Computed values

Q: What does hybrid DFT (HSE06) give for the Nb_Hf-Zr_Hf associate in monoclinic HfO2 (P21/c, #14) (charge -1, spin 1, about C1 symmetry, nucleus: O with 3 Hf at 2.13 to 2.21 Å and 1 Nb at 2.22 Å, 2.22 Å from the atom with the most spin)?
A: The ¹⁷O HFC principal value Aii (lowest in magnitude) is 1.64 MHz, the ¹⁷O A-tensor eigenvalue of intermediate magnitude is -1.84 MHz, the oxygen-17 hyperfine interaction tensor eigenvalue farthest from zero is 4.64 MHz and the core-polarisation term of the isotropic ¹⁷O HFCC is 1.17 MHz.